formula  space group  system  functional  remark  result
monoclinic lanthanum diselenide  #14  -  PET-OMat-S (machine-learned potential)  -  formation energy -1.77 eV/atom
tetragonal ordered Cd0.5Zn0.5SiAs2  #82  -  HSEsol  -  mean electron effective mass 0.17 m_e
triclinic Nb6CS7  #1  close pair  GFN1-xTB (tight binding)  doubtful: it includes the strain energy of another functional's geometry  interaction energy of the pair (negative for attraction) 0.158 eV
Ga5PAs4  Imm2  (100) surface, 6.0 Å film  DFT (r2SCAN)  -  ionization energy 5.33 eV
cubic NbMnIrAl  #216  (110)-oriented surface, 4.3 Å film  hybrid DFT (HSE06)  doubtful  work function 4.41 eV
tetragonal Y5Bi4Te  #87  (110)-oriented surface, 13.9 Å film  hybrid DFT (HSE06)  -  calculated band gap 0.00 eV
Au3Ag6In2  -  (001) slab, about 10 Å thick (on the ordered crystal's own axes), with Bi for the outermost Ag  HISS  doubtful  density of states within about 0.2 eV of the Fermi level 0.217 states/eV per atom
tetragonal Ti6Ru4CuRh  #139  -  SevenNet-0 (machine-learned potential)  -  bulk modulus 178 GPa
tetragonal BiSO  #139  (100)-oriented surface, 3.9 Å film  r2SCAN+D3(BJ)-ATM  -  surface energy 0.50 J/m2
monoclinic FePSe  #14  Si_P center, 1 in 12  hybrid DFT (HSE06)  doubtful: it includes the strain energy of another functional's geometry  substitution energy 1.30 eV
Ba2SrV2O8  R-3m  neutral Sr interstitial, 26-atom cell, from the pure elements  DFT-PBEsol  -  formation energy 5.15 eV
trigonal Hf2Ni3CuAl2  #156  (11-20)-oriented surface, 10.2 Å film  DFT-PBEsol  -  work function 4.49 eV
cubic WCrFeAl  #216  -  DFT (r2SCAN)  -  density of states within about 0.4 eV of the Fermi level 0.680 states/eV per atom; spin polarisation near the Fermi level -88.02 %; largest spin moment on one atom 0.983 μB
orthorhombic CsRbAuP  #40  -  DFT-PBEsol  -  hole mass (harmonic mean over directions) 1.517 m_e; shear modulus (Hill average) 7.05 GPa; Young's modulus (Hill average) 18.94 GPa; Poisson's ratio (Hill average) 0.344; longitudinal speed of sound in a polycrystal 2.262 km/s; transverse speed of sound in a polycrystal 1.103 km/s
tetragonal ordered HgS0.25Te0.75  #115  Ag_Hg center (next to 4 Te), 1 in 16  DFT-PBEsol  -  substitution energy 0.40 eV
orthorhombic YGa4  #74  (100)-oriented surface, 8.8 Å film  DFT (r2SCAN)  doubtful  density of states within about 0.2 eV of the Fermi level 0.375 states/eV per atom
tetragonal BaMgPF  #129  neutral V_Mg center, 64-atom cell  r2SCAN+D3(BJ)  -  net spin moment of the cell 2 μB; largest spin moment on one atom 0.258 μB
La3GaO  Pm-3m  Cl substituting for O, 1 in 8  WC  doubtful: it includes the strain energy of another functional's geometry  substitution energy 4.34 eV
tetragonal Li2BaSiTe4  #121  (100)-oriented surface, 7.5 Å film  hybrid DFT (HSE06)  -  calculated band gap 2.48 eV
orthorhombic ordered Mg0.4Cd0.6S  #44  neutral Cd_Mg center, 30-atom cell, from the pure elements  OFR2  doubtful: it includes the strain energy of another functional's geometry  formation energy 1.52 eV
monoclinic WAlO4  #12  Zr_Al center, 1 in 6  DFT-PBEsol  doubtful: the moment doesn't fit the electron count, so bands are partly filled on this k-mesh  net spin moment of the cell 1.76 μB; largest spin moment on one atom 0.454 μB
orthorhombic CaMgPd  #62  (100)-oriented surface, 14.5 Å film  vdW-DF3-opt1  -  calculated band gap 0.00 eV
monoclinic Ba2VSe4  #11  -  PET-OMat-S (machine-learned potential)  -  volume 31.8 Å³/atom
monoclinic Zr2Ti3Ni2  #12  -  PET-OMat-S (machine-learned potential)  -  lowest optical phonon at the zone centre (negative if imaginary) 82.21 cm⁻¹
hexagonal Rb2NaAs  #194  -  hybrid DFT (HSE06)  -  lattice constant a 5.432 Å; lattice constant c 11.39 Å; density 3.066 g/cm³; mean distance to the nearest neighbour 3.385 Å; mean distance from Rb to its 11 nearest neighbours 3.685 Å
monoclinic KTiPSe5  #12  (110)-oriented surface, 13.5 Å film  HISS  -  calculated band gap 2.19 eV
tungsten digermanide  -  (101) slab, about 12 Å thick, with As for the outermost Ge  hybrid DFT (HSE06)  -  density of states within about 0.2 eV of the Fermi level 0.222 states/eV per atom
YbBi2O4Br  P4/mmm  neutral Bi-on-Yb antisite, 32-atom cell, from the pure elements  SevenNet-l3i5 (machine-learned potential)  doubtful: the result may have an error that comes from the set-up or the analysis  formation energy 2.06 eV
cubic Cs3NbPo4  #217  -  MS0  -  calculated band gap 1.30 eV
CoNi2Sn4  C2/m  -  PET-OMat-S (machine-learned potential)  -  formation energy -0.18 eV/atom
rhombohedral Sb2Se2Te  #166  As_Se center, 1 in 14  HSE06+D3(BJ)  doubtful: it includes the strain energy of another functional's geometry  substitution energy 0.87 eV
LaTaGe  P4/nmm  (100) surface, 6.1 Å film  HSEsol  -  density of states within about 0.2 eV of the Fermi level 0.869 states/eV per atom